## CuLa4O7 (C2/m), 600 K
r2SCAN results
median mean free path (MFP) of heat-conducting phonons: 11 nm
v_median of heat-carrying phonons: 2.8 km/s
median lifetime of heat-carrying phonons: 3.6 ps

## Mn3B7O13F (R3c), 300 K
r2SCAN+U results
median mean free path (MFP) of heat-conducting phonons: 120 nm
v_median of heat-carrying phonons: 4.3 km/s
median lifetime of heat-carrying phonons: 19 ps

## Ru3Ta (P-6m2), 600 K
r2SCAN results
median mean free path (MFP) of heat-conducting phonons: 8.0 nm
v_median of heat-carrying phonons: 2.2 km/s
median lifetime of heat-carrying phonons: 3.3 ps

## TmNaS2 (R-3m), 600 K
r2SCAN results
median mean free path (MFP) of heat-conducting phonons: 9.2 nm
v_median of heat-carrying phonons: 2.3 km/s
median lifetime of heat-carrying phonons: 4.2 ps